Computed values

4H-SiC, Mo in an interstitial position (Moᵢ), 4H polytype, charge +1, spin 1/2, about C3v symmetry, nucleus: Si with 4 C at 1.86 to 1.89 Å, 4.91 Å from the atom with the most spin, mean of 3 alike by HSE06 hybrid DFT => local spin population from Voronoi analysis 0.002 electrons, spin-up minus spin-down p occupation in the atom's PAW sphere 0.001 electrons
m-HfO₂, C replacing O paired with Nb replacing Hf (C_{O}–Nb_{Hf}), charge 0, spin 1/2, on the O site with 4 Hf at a mean 2.20 Å, about C1 symmetry, nucleus: Nb with 6 O at 1.95 to 2.30 Å and 1 C at 2.00 Å, part of the defect, 2.0 Å from the atom with the most spin by DD-PBE0 on HSE06 geometries (remark: this charge is never the stable one) => local spin population from Voronoi analysis -0.013 electrons
diamond cubic Si (No. 227), substitutional Au paired with vanadium in an interstitial position, charge +2, spin 1, about C2v symmetry, nucleus: Au with 4 Si at 2.42 to 2.48 Å and 1 V at 2.75 Å, part of the defect, 2.75 Å from the atom with the most spin by DD-PBE0 on HSE06 geometries => local spin population from Voronoi analysis -0.077 electrons